Relaxed structures from a DFT study of a W vacancy near the interface of h-BN on monolayer WSe2

They can include metastable forms and reference structures, such as a clean host or a free molecule. Learned potentials proposed many of the starting structures, and made any amorphous part.

A periodic cell (B84N84Se32W15, charge +1, net moment 1 μB), relaxed in r2SCAN+rVV10:
215
Lattice="13.1978 0 0 0 11.4296 0 0 0 16.7688" pbc="T T T"
Se 11.085 1.223 1.539
Se 1.151 1.275 1.52
Se 6.205 4.077 1.544
Se 12.713 4.096 1.529
Se 7.819 1.215 1.556
Se 2.871 4.03 1.562
Se 9.457 4.083 1.563
Se 1.203 6.865 1.558
Se 4.502 6.906 1.573
Se 7.807 6.948 1.572
Se 11.104 6.937 1.565
Se 6.098 9.795 1.633
Se 9.45 9.778 1.571
Se 12.783 9.786 1.571
Se 4.483 1.193 1.667
Se 2.827 9.78 1.668
W 9.46 0.256 3.231
W 12.725 0.288 3.217
W 1.142 3.121 3.179
W 4.591 3.137 3.23
W 7.822 3.112 3.234
W 11.109 3.118 3.22
W 2.859 5.935 3.235
W 6.173 5.96 3.233
W 9.46 5.987 3.235
W 12.744 5.962 3.237
W 1.234 8.751 3.217
W 11.117 8.836 3.233
W 6.204 0.3 3.263
W 4.476 8.745 3.315
W 7.801 8.841 3.252
Se 1.287 1.136 4.733
Se 4.536 1.242 4.87
Se 7.849 1.229 4.927
Se 11.101 1.223 4.898
Se 2.853 3.996 4.863
Se 6.206 4.071 4.92
Se 9.47 4.078 4.897
Se 12.748 4.052 4.902
Se 4.517 6.824 4.932
Se 1.212 6.879 4.916
Se 7.81 6.932 4.907
Se 11.107 6.934 4.907
Se 6.14 9.793 4.925
Se 9.471 9.785 4.907
Se 12.8 9.792 4.872
Se 2.893 9.654 4.952
B 2.634 0.189 8.342
N 4.048 0.461 8.34
N 10.647 0.461 8.337
B 0.278 1.006 8.317
N 1.692 1.278 8.328
B 4.519 1.821 8.331
B 11.118 1.822 8.329
N 5.934 2.095 8.332
N 12.532 2.095 8.307
B 2.163 2.638 8.319
B 8.762 2.638 8.346
N 3.577 2.91 8.318
N 10.176 2.911 8.329
B 6.404 3.455 8.342
B 13.003 3.455 8.322
N 1.22 3.727 8.309
N 7.819 3.727 8.332
B 4.048 4.271 8.334
B 10.647 4.272 8.337
N 5.461 4.544 8.348
N 12.06 4.544 8.34
B 1.691 5.088 8.33
B 8.29 5.088 8.343
N 3.105 5.36 8.325
N 9.704 5.361 8.334
N 0.748 6.176 8.346
B 10.176 6.721 8.349
B 1.22 7.537 8.344
N 2.634 7.809 8.342
N 9.233 7.809 8.337
B 12.062 8.353 8.342
N 0.278 8.625 8.33
N 6.877 8.625 8.346
B 3.105 9.17 8.342
B 9.704 9.17 8.343
N 4.519 9.442 8.34
N 11.118 9.442 8.324
B 0.749 9.987 8.332
N 2.162 10.259 8.347
B 4.99 10.803 8.343
B 11.59 10.803 8.327
N 6.405 11.076 8.342
N 13.004 11.075 8.314
B 9.233 0.189 8.361
B 6.877 1.006 8.352
N 8.291 1.278 8.366
B 5.933 5.904 8.366
B 12.532 5.904 8.356
N 7.347 6.176 8.356
B 3.577 6.721 8.352
N 4.991 6.993 8.37
N 11.59 6.993 8.362
B 7.819 7.537 8.351
B 5.462 8.354 8.357
B 7.347 9.986 8.353
N 8.761 10.259 8.356
N 2.631 0.194 11.618
N 9.229 0.194 11.62
B 4.045 0.466 11.623
B 10.644 0.466 11.614
N 0.274 1.01 11.609
N 6.873 1.01 11.625
B 1.688 1.282 11.613
B 8.287 1.282 11.621
N 4.516 1.827 11.622
N 11.115 1.827 11.61
B 5.93 2.099 11.624
B 12.529 2.099 11.608
N 2.159 2.643 11.612
N 8.758 2.643 11.619
B 3.573 2.915 11.618
B 10.172 2.915 11.613
N 6.402 3.459 11.624
N 13.001 3.459 11.608
B 1.217 3.732 11.611
B 7.816 3.732 11.621
N 4.045 4.276 11.621
N 10.644 4.276 11.613
B 5.459 4.548 11.624
B 12.058 4.548 11.611
N 1.688 5.092 11.615
N 8.287 5.092 11.622
B 3.102 5.365 11.62
B 9.701 5.365 11.618
N 5.93 5.909 11.627
N 12.529 5.909 11.613
B 0.745 6.181 11.616
B 7.344 6.181 11.625
N 3.573 6.725 11.626
N 10.172 6.725 11.618
B 4.987 6.997 11.628
B 11.586 6.997 11.616
N 1.217 7.542 11.62
N 7.815 7.542 11.627
B 2.631 7.814 11.624
B 9.229 7.814 11.622
N 5.459 8.358 11.631
N 12.058 8.358 11.617
B 0.274 8.63 11.618
B 6.873 8.63 11.629
N 3.102 9.174 11.626
N 9.701 9.174 11.621
B 4.516 9.447 11.629
B 11.115 9.447 11.617
N 0.745 9.991 11.617
N 7.344 9.991 11.628
B 2.159 10.263 11.62
B 8.758 10.263 11.623
N 4.987 10.807 11.628
N 11.586 10.807 11.613
B 6.401 11.079 11.628
B 13.001 11.079 11.612
B 2.633 0.191 14.892
B 9.232 0.191 14.879
N 4.046 0.463 14.911
N 10.646 0.463 14.882
B 0.277 1.008 14.886
B 6.875 1.008 14.906
N 1.691 1.28 14.873
N 8.29 1.28 14.882
B 4.518 1.823 14.914
B 11.117 1.823 14.883
N 5.933 2.096 14.923
N 12.531 2.096 14.89
B 2.162 2.639 14.892
B 8.761 2.64 14.891
N 3.576 2.912 14.911
N 10.175 2.912 14.893
B 6.403 3.457 14.907
B 13.002 3.457 14.883
N 1.218 3.729 14.903
N 7.818 3.729 14.912
B 4.046 4.273 14.904
B 10.646 4.273 14.883
N 5.46 4.546 14.9
N 12.059 4.546 14.872
B 1.69 5.089 14.898
B 8.289 5.09 14.9
N 3.104 5.362 14.913
N 9.703 5.363 14.898
B 5.932 5.906 14.89
B 12.531 5.906 14.868
N 0.747 6.177 14.887
N 7.346 6.177 14.898
B 3.576 6.723 14.906
B 10.175 6.723 14.887
N 4.99 6.995 14.895
N 11.589 6.995 14.869
B 1.219 7.538 14.902
B 7.818 7.538 14.906
N 2.633 7.811 14.923
N 9.232 7.811 14.909
B 5.461 8.355 14.915
B 12.06 8.355 14.891
N 0.276 8.627 14.907
N 6.875 8.627 14.924
B 3.103 9.172 14.922
B 9.703 9.172 14.899
N 4.518 9.444 14.934
N 11.117 9.444 14.908
B 0.748 9.988 14.902
B 7.346 9.988 14.912
N 2.161 10.261 14.903
N 8.76 10.261 14.893
B 4.989 10.804 14.925
B 11.589 10.804 14.895
N 6.404 11.077 14.927
N 13.003 11.077 14.902

A periodic cell (B84N84Se32W15, charge +2), relaxed in r2SCAN+rVV10:
215
Lattice="13.1978 0 0 0 11.4296 0 0 0 16.7688" pbc="T T T"
Se 8.803 1.236 1.549
Se 12.024 1.218 1.536
Se 0.478 4.051 1.546
Se 7.152 4.104 1.55
Se 2.138 6.846 1.536
Se 5.429 6.9 1.544
Se 5.518 1.255 1.602
Se 3.81 4.01 1.594
Se 10.413 4.082 1.569
Se 8.745 6.946 1.569
Se 12.049 6.924 1.563
Se 0.506 9.772 1.582
Se 3.742 9.764 1.637
Se 7.047 9.814 1.588
Se 10.383 9.78 1.56
Se 2.184 1.145 1.676
W 10.416 0.248 3.237
W 0.42 0.275 3.238
W 7.155 0.329 3.233
W 2.092 3.113 3.238
W 5.556 3.146 3.244
W 8.772 3.127 3.237
W 12.056 3.1 3.238
W 0.494 5.95 3.237
W 3.794 5.951 3.236
W 7.099 5.991 3.235
W 10.404 5.986 3.236
W 2.129 8.703 3.231
W 5.412 8.766 3.235
W 12.034 8.826 3.236
W 8.729 8.852 3.235
Se 2.178 1.144 4.802
Se 3.75 9.781 4.817
Se 8.799 1.236 4.925
Se 12.022 1.218 4.939
Se 5.524 1.268 4.883
Se 3.808 4.014 4.885
Se 0.478 4.052 4.93
Se 7.157 4.112 4.925
Se 10.413 4.083 4.905
Se 2.14 6.852 4.935
Se 5.431 6.901 4.924
Se 8.744 6.948 4.901
Se 12.048 6.925 4.91
Se 0.508 9.771 4.888
Se 7.046 9.816 4.88
Se 10.383 9.779 4.911
B 2.372 0.19 8.304
B 8.969 0.19 8.334
N 3.786 0.462 8.295
N 10.384 0.462 8.315
B 0.014 1.007 8.322
B 6.613 1.006 8.335
N 1.428 1.279 8.307
N 8.027 1.279 8.343
B 4.257 1.823 8.32
B 10.855 1.823 8.334
N 5.671 2.096 8.333
N 12.27 2.096 8.33
B 1.9 2.64 8.331
N 3.314 2.911 8.319
N 9.912 2.911 8.335
B 6.143 3.455 8.345
B 12.741 3.456 8.345
N 0.958 3.728 8.343
B 3.786 4.272 8.329
B 10.384 4.272 8.341
N 5.2 4.544 8.323
N 11.799 4.545 8.332
B 1.429 5.088 8.334
B 8.028 5.088 8.341
N 2.843 5.361 8.318
N 9.441 5.361 8.332
B 5.67 5.905 8.334
B 12.269 5.905 8.341
N 0.486 6.177 8.316
N 7.085 6.177 8.317
B 3.314 6.722 8.334
N 4.727 6.994 8.336
B 0.957 7.538 8.325
B 7.557 7.538 8.331
N 2.371 7.811 8.32
N 8.97 7.811 8.342
B 5.2 8.354 8.331
N 0.014 8.626 8.321
N 6.614 8.626 8.317
B 2.843 9.171 8.318
B 9.442 9.171 8.348
N 4.258 9.442 8.316
B 0.486 9.987 8.317
B 7.085 9.987 8.324
N 1.9 10.259 8.3
N 8.499 10.259 8.322
B 4.729 10.804 8.312
B 11.327 10.803 8.332
N 6.142 11.076 8.313
N 12.741 11.076 8.309
B 8.498 2.639 8.354
N 7.556 3.727 8.353
B 9.913 6.722 8.351
N 11.326 6.994 8.353
B 11.798 8.354 8.352
N 10.856 9.443 8.352
N 2.369 0.194 11.619
N 8.968 0.194 11.621
B 3.783 0.467 11.62
B 10.382 0.467 11.621
N 0.012 1.011 11.621
N 6.611 1.011 11.622
B 1.426 1.283 11.621
B 8.025 1.283 11.622
N 4.254 1.827 11.621
N 10.853 1.827 11.621
B 5.668 2.099 11.621
B 12.267 2.099 11.621
N 1.898 2.644 11.621
N 8.497 2.644 11.622
B 3.312 2.916 11.621
B 9.911 2.916 11.621
N 6.14 3.46 11.621
N 12.739 3.46 11.621
B 0.955 3.732 11.621
B 7.554 3.732 11.621
N 3.783 4.277 11.621
N 10.382 4.277 11.621
B 5.197 4.549 11.621
B 11.796 4.549 11.621
N 1.426 5.093 11.621
N 8.025 5.093 11.621
B 2.84 5.365 11.621
B 9.439 5.365 11.621
N 5.668 5.909 11.621
N 12.268 5.909 11.621
B 0.484 6.181 11.621
B 7.083 6.181 11.621
N 3.312 6.726 11.62
N 9.911 6.726 11.621
B 4.726 6.998 11.62
B 11.325 6.998 11.621
N 0.955 7.542 11.62
N 7.554 7.542 11.621
B 2.369 7.814 11.62
B 8.968 7.814 11.621
N 5.197 8.358 11.62
N 11.796 8.358 11.62
B 0.012 8.631 11.62
B 6.611 8.631 11.621
N 2.84 9.175 11.62
N 9.439 9.175 11.621
B 4.254 9.447 11.62
B 10.853 9.447 11.621
N 0.484 9.991 11.62
N 7.083 9.991 11.621
B 1.898 10.263 11.62
B 8.497 10.263 11.621
N 4.726 10.808 11.62
N 11.325 10.808 11.621
B 6.14 11.08 11.621
B 12.739 11.08 11.62
B 2.373 0.187 14.937
B 8.97 0.188 14.909
N 3.786 0.46 14.947
N 10.385 0.46 14.928
B 0.014 1.004 14.919
B 6.614 1.004 14.908
N 1.428 1.276 14.933
N 8.027 1.276 14.9
B 4.257 1.82 14.924
B 10.856 1.821 14.909
N 5.671 2.093 14.911
N 12.27 2.094 14.912
B 1.901 2.637 14.911
B 8.499 2.636 14.89
N 3.314 2.909 14.924
N 9.913 2.909 14.908
B 6.143 3.453 14.898
B 12.742 3.454 14.898
N 0.958 3.725 14.899
N 7.557 3.725 14.89
B 3.786 4.269 14.914
B 10.385 4.27 14.901
N 5.2 4.542 14.92
N 11.799 4.542 14.91
B 1.429 5.086 14.909
B 8.028 5.085 14.901
N 2.843 5.358 14.924
N 9.442 5.358 14.91
B 5.671 5.902 14.908
B 12.269 5.903 14.901
N 0.486 6.175 14.925
N 7.085 6.174 14.925
B 3.315 6.719 14.906
B 9.913 6.719 14.89
N 4.728 6.991 14.904
N 11.327 6.991 14.889
B 0.958 7.536 14.915
B 7.557 7.535 14.909
N 2.372 7.808 14.919
N 8.971 7.808 14.899
B 5.2 8.351 14.908
B 11.798 8.351 14.889
N 0.015 8.624 14.92
N 6.614 8.623 14.923
B 2.843 9.168 14.921
B 9.442 9.168 14.893
N 4.258 9.44 14.923
N 10.857 9.44 14.889
B 0.487 9.984 14.923
B 7.085 9.985 14.916
N 1.901 10.257 14.939
N 8.5 10.257 14.919
B 4.729 10.801 14.929
B 11.327 10.8 14.909
N 6.143 11.073 14.929
N 12.741 11.073 14.932

A periodic cell (B84N84Se32W15, charge +2), relaxed in r2SCAN+rVV10:
215
Lattice="13.1978 0 0 0 11.4296 0 0 0 16.7688" pbc="T T T"
Se 8.707 1.271 1.548
Se 11.927 1.252 1.536
Se 0.38 4.084 1.545
Se 7.053 4.136 1.549
Se 2.04 6.878 1.534
Se 5.332 6.934 1.543
Se 5.418 1.285 1.604
Se 3.714 4.044 1.595
Se 10.316 4.116 1.568
Se 8.648 6.98 1.567
Se 11.952 6.959 1.563
Se 0.409 9.808 1.581
Se 3.643 9.791 1.629
Se 6.951 9.848 1.585
Se 10.287 9.814 1.559
Se 2.09 1.18 1.678
W 0.323 0.31 3.238
W 10.319 0.282 3.236
W 7.058 0.363 3.229
W 1.994 3.149 3.238
W 11.959 3.134 3.237
W 5.459 3.181 3.248
W 8.675 3.162 3.236
W 0.397 5.984 3.236
W 3.697 5.985 3.235
W 7.003 6.024 3.232
W 10.307 6.02 3.235
W 2.033 8.736 3.227
W 5.316 8.801 3.232
W 8.633 8.887 3.233
W 11.938 8.861 3.235
Se 2.079 1.178 4.801
Se 3.656 9.819 4.811
Se 5.426 1.306 4.884
Se 8.699 1.27 4.923
Se 11.924 1.252 4.939
Se 0.38 4.086 4.93
Se 3.711 4.051 4.886
Se 7.062 4.148 4.925
Se 10.315 4.118 4.904
Se 2.043 6.888 4.933
Se 5.335 6.935 4.922
Se 8.647 6.982 4.899
Se 11.95 6.96 4.908
Se 0.413 9.805 4.886
Se 10.286 9.813 4.91
Se 6.95 9.851 4.877
B 2.398 0.18 8.303
B 8.996 0.181 8.335
N 3.812 0.453 8.294
N 10.41 0.453 8.313
B 0.04 0.997 8.321
B 6.639 0.997 8.338
N 1.454 1.269 8.308
N 8.053 1.269 8.347
B 4.283 1.813 8.32
B 10.882 1.814 8.333
N 5.697 2.086 8.335
N 12.296 2.087 8.329
B 1.927 2.63 8.328
N 3.34 2.902 8.318
N 9.939 2.902 8.335
B 6.169 3.446 8.343
B 12.767 3.447 8.341
N 0.984 3.718 8.337
N 7.583 3.718 8.349
B 3.812 4.262 8.327
B 10.41 4.263 8.34
N 5.226 4.535 8.321
N 11.825 4.535 8.329
B 1.455 5.079 8.33
B 8.054 5.078 8.339
N 2.869 5.351 8.316
N 9.468 5.351 8.332
B 5.697 5.895 8.333
B 12.295 5.896 8.34
N 0.512 6.168 8.314
N 7.111 6.167 8.316
B 3.341 6.712 8.334
N 4.754 6.984 8.338
B 0.984 7.529 8.324
B 7.583 7.528 8.331
N 2.398 7.801 8.319
N 8.997 7.801 8.341
B 5.226 8.344 8.331
B 11.824 8.344 8.35
N 0.041 8.617 8.319
N 6.64 8.616 8.316
B 2.869 9.161 8.315
B 9.468 9.161 8.345
N 4.284 9.433 8.312
N 10.883 9.433 8.346
B 0.512 9.977 8.315
B 7.111 9.978 8.324
N 1.926 10.25 8.297
N 8.525 10.25 8.321
B 4.755 10.794 8.31
B 11.353 10.793 8.329
N 6.168 11.066 8.315
N 12.767 11.066 8.307
B 8.525 2.629 8.354
B 9.939 6.712 8.352
N 11.353 6.984 8.355
N 2.396 0.184 11.619
N 8.994 0.184 11.62
B 3.81 0.457 11.619
B 10.408 0.457 11.62
N 0.039 1.001 11.62
N 6.638 1.001 11.621
B 1.453 1.273 11.62
B 8.052 1.273 11.621
N 4.281 1.817 11.62
N 10.88 1.817 11.62
B 5.695 2.089 11.62
B 12.294 2.09 11.62
N 1.924 2.634 11.621
N 8.523 2.634 11.62
B 3.338 2.906 11.62
B 9.937 2.906 11.62
N 6.166 3.45 11.62
N 12.765 3.45 11.62
B 0.981 3.722 11.621
B 7.58 3.722 11.62
N 3.809 4.266 11.62
N 10.408 4.266 11.62
B 5.224 4.539 11.62
B 11.822 4.539 11.62
N 1.453 5.083 11.62
N 8.052 5.083 11.62
B 2.867 5.355 11.62
B 9.466 5.355 11.62
N 5.695 5.899 11.619
N 12.294 5.899 11.62
B 0.51 6.171 11.62
B 7.109 6.171 11.619
N 3.338 6.716 11.619
N 9.937 6.716 11.619
B 4.752 6.988 11.619
B 11.351 6.988 11.619
N 0.981 7.532 11.619
N 7.58 7.532 11.619
B 2.396 7.804 11.619
B 8.994 7.804 11.619
N 5.224 8.348 11.619
N 11.822 8.348 11.619
B 0.039 8.621 11.619
B 6.638 8.621 11.619
N 2.867 9.165 11.619
N 9.466 9.165 11.619
B 4.281 9.437 11.619
B 10.88 9.437 11.619
N 0.51 9.981 11.619
N 7.109 9.981 11.62
B 1.924 10.253 11.619
B 8.523 10.253 11.62
N 4.752 10.798 11.619
N 11.351 10.798 11.62
B 6.166 11.07 11.62
B 12.765 11.07 11.62
B 2.398 0.177 14.936
B 8.996 0.178 14.905
N 3.812 0.45 14.946
N 10.411 0.45 14.926
B 0.04 0.995 14.918
B 6.64 0.994 14.903
N 1.454 1.267 14.932
N 8.053 1.266 14.894
B 4.283 1.81 14.923
B 10.882 1.811 14.907
N 5.697 2.083 14.909
N 12.296 2.084 14.911
B 1.927 2.627 14.913
B 8.525 2.626 14.888
N 3.34 2.899 14.925
N 9.939 2.899 14.906
B 6.169 3.443 14.899
B 12.768 3.444 14.9
N 0.984 3.716 14.905
N 7.583 3.715 14.892
B 3.812 4.259 14.915
B 10.41 4.26 14.9
N 5.226 4.532 14.92
N 11.825 4.532 14.911
B 1.455 5.076 14.911
B 8.054 5.076 14.901
N 2.869 5.349 14.925
N 9.468 5.349 14.908
B 5.697 5.893 14.905
B 12.295 5.893 14.9
N 0.512 6.165 14.926
N 7.111 6.165 14.922
B 3.341 6.71 14.904
B 9.939 6.709 14.887
N 4.754 6.981 14.898
N 11.353 6.981 14.884
B 0.984 7.526 14.914
B 7.583 7.526 14.906
N 2.398 7.798 14.918
N 8.997 7.798 14.896
B 5.226 8.342 14.905
B 11.824 8.342 14.889
N 0.041 8.614 14.919
N 6.64 8.613 14.919
B 2.869 9.159 14.921
B 9.469 9.158 14.893
N 4.284 9.43 14.923
N 10.883 9.43 14.892
B 0.513 9.975 14.923
B 7.111 9.975 14.913
N 1.927 10.247 14.94
N 8.525 10.247 14.917
B 4.755 10.792 14.928
B 11.353 10.79 14.91
N 6.169 11.063 14.925
N 12.767 11.063 14.932

A periodic cell (B84N84Se32W15, charge +3, net moment 1 μB), relaxed in r2SCAN+rVV10:
215
Lattice="13.1978 0 0 0 11.4296 0 0 0 16.7688" pbc="T T T"
Se 8.787 1.4 1.544
Se 12.023 1.394 1.548
Se 0.464 4.251 1.545
Se 7.139 4.253 1.549
Se 2.153 7.039 1.543
Se 5.449 7.047 1.54
Se 5.463 1.372 1.648
Se 3.803 4.189 1.593
Se 10.404 4.25 1.573
Se 8.752 7.103 1.571
Se 12.052 7.108 1.567
Se 3.798 9.932 1.645
Se 0.529 9.962 1.589
Se 7.074 9.963 1.587
Se 10.398 9.953 1.565
Se 2.158 1.371 1.663
W 10.403 0.424 3.239
W 0.434 0.468 3.242
W 7.176 0.471 3.238
W 2.07 3.317 3.241
W 5.536 3.311 3.24
W 8.757 3.285 3.239
W 12.05 3.283 3.24
W 0.497 6.139 3.239
W 3.804 6.126 3.238
W 7.101 6.145 3.239
W 10.406 6.155 3.239
W 2.155 8.898 3.237
W 5.449 8.903 3.235
W 8.748 9.009 3.238
W 12.051 9.009 3.239
Se 2.145 1.379 4.835
Se 5.462 1.375 4.831
Se 3.796 9.944 4.816
Se 8.785 1.399 4.934
Se 12.02 1.394 4.933
Se 3.803 4.191 4.887
Se 0.463 4.253 4.936
Se 7.14 4.255 4.93
Se 10.403 4.25 4.906
Se 2.154 7.041 4.933
Se 5.448 7.051 4.935
Se 8.752 7.103 4.907
Se 12.052 7.108 4.911
Se 0.529 9.96 4.889
Se 7.072 9.963 4.888
Se 10.397 9.952 4.912
B 2.405 0.154 8.317
B 9.004 0.154 8.338
N 3.819 0.427 8.301
N 10.418 0.426 8.324
B 0.048 0.971 8.339
B 6.647 0.97 8.334
N 1.462 1.243 8.328
N 8.06 1.243 8.346
B 4.29 1.787 8.315
B 10.889 1.787 8.343
N 5.705 2.06 8.323
N 12.303 2.06 8.35
B 1.934 2.603 8.334
N 3.348 2.876 8.316
N 9.946 2.875 8.34
B 6.176 3.42 8.337
N 0.991 3.692 8.345
N 7.59 3.692 8.349
B 3.819 4.236 8.326
B 10.418 4.236 8.346
N 5.233 4.509 8.322
N 11.832 4.508 8.341
B 1.462 5.052 8.335
B 8.062 5.052 8.343
N 2.876 5.325 8.325
N 9.475 5.325 8.343
B 5.704 5.869 8.336
B 12.303 5.869 8.345
N 0.519 6.141 8.323
N 7.119 6.141 8.323
B 3.347 6.686 8.343
N 4.761 6.958 8.345
B 0.991 7.502 8.334
B 7.591 7.502 8.339
N 2.405 7.775 8.339
B 5.233 8.318 8.338
N 0.048 8.59 8.329
N 6.647 8.59 8.325
B 2.876 9.135 8.332
N 4.291 9.407 8.326
B 0.52 9.951 8.329
B 7.119 9.951 8.329
N 1.934 10.223 8.317
N 8.533 10.223 8.33
B 4.762 10.768 8.316
B 11.361 10.767 8.339
N 6.176 11.04 8.318
N 12.774 11.04 8.325
B 8.533 2.603 8.352
B 12.775 3.42 8.352
B 9.947 6.686 8.36
N 11.36 6.957 8.361
N 9.004 7.775 8.357
B 11.832 8.318 8.355
B 9.476 9.135 8.354
N 10.89 9.406 8.355
N 2.295 0.126 11.622
N 8.893 0.126 11.625
B 3.708 0.398 11.623
B 10.307 0.398 11.624
N 6.537 0.942 11.625
N 13.136 0.942 11.624
B 1.352 1.215 11.623
B 7.951 1.215 11.625
N 4.18 1.759 11.624
N 10.779 1.759 11.624
B 5.593 2.031 11.624
B 12.193 2.031 11.624
N 1.823 2.575 11.623
N 8.422 2.575 11.624
B 3.237 2.847 11.623
B 9.836 2.847 11.624
N 6.065 3.392 11.623
N 12.664 3.392 11.623
B 0.88 3.664 11.623
B 7.479 3.664 11.624
N 3.708 4.208 11.623
N 10.307 4.208 11.624
B 5.122 4.48 11.623
B 11.722 4.48 11.624
N 1.352 5.024 11.623
N 7.951 5.024 11.624
B 2.766 5.296 11.623
B 9.365 5.297 11.624
N 5.594 5.841 11.624
N 12.193 5.841 11.623
B 0.409 6.113 11.623
B 7.008 6.113 11.624
N 3.237 6.657 11.623
N 9.836 6.657 11.624
B 4.651 6.929 11.624
B 11.25 6.929 11.624
N 0.88 7.474 11.622
N 7.479 7.474 11.625
B 2.295 7.746 11.622
B 8.893 7.746 11.624
N 5.123 8.29 11.624
N 11.722 8.29 11.623
B 6.537 8.562 11.625
B 13.135 8.562 11.622
N 2.766 9.106 11.621
N 9.365 9.107 11.624
B 4.18 9.378 11.623
B 10.779 9.379 11.624
N 0.409 9.923 11.622
N 7.008 9.923 11.625
B 1.823 10.195 11.621
B 8.422 10.195 11.625
N 4.651 10.739 11.624
N 11.25 10.739 11.624
B 6.065 11.011 11.625
B 12.664 11.011 11.623
B 2.407 0.143 14.928
B 9.006 0.143 14.91
N 3.821 0.415 14.945
N 10.42 0.415 14.923
B 0.051 0.96 14.906
B 6.65 0.959 14.913
N 1.464 1.231 14.916
N 8.063 1.231 14.901
B 4.292 1.776 14.931
B 10.892 1.776 14.905
N 5.707 2.049 14.921
N 12.306 2.049 14.897
B 1.936 2.591 14.912
B 8.535 2.591 14.896
N 3.35 2.864 14.93
N 9.949 2.864 14.908
B 6.179 3.409 14.909
B 12.777 3.409 14.896
N 0.994 3.68 14.902
N 7.593 3.68 14.899
B 3.821 4.224 14.921
B 10.421 4.225 14.902
N 5.236 4.497 14.924
N 11.835 4.497 14.908
B 1.464 5.041 14.912
B 8.064 5.041 14.905
N 2.879 5.314 14.922
N 9.477 5.314 14.906
B 5.707 5.858 14.911
B 12.305 5.858 14.902
N 0.522 6.13 14.923
N 7.121 6.13 14.924
B 3.35 6.675 14.903
B 9.949 6.674 14.887
N 4.763 6.946 14.902
N 11.362 6.946 14.887
B 0.993 7.491 14.911
B 7.593 7.491 14.909
N 2.408 7.763 14.905
N 9.007 7.763 14.89
B 5.236 8.306 14.911
B 11.834 8.306 14.892
N 0.051 8.579 14.917
N 6.65 8.579 14.925
B 2.878 9.124 14.915
B 9.478 9.123 14.894
N 4.294 9.395 14.925
N 10.892 9.395 14.892
B 0.522 9.94 14.917
B 7.121 9.94 14.92
N 1.936 10.212 14.928
N 8.535 10.212 14.918
B 4.764 10.757 14.933
B 11.363 10.755 14.908
N 6.178 11.028 14.931
N 12.777 11.028 14.921
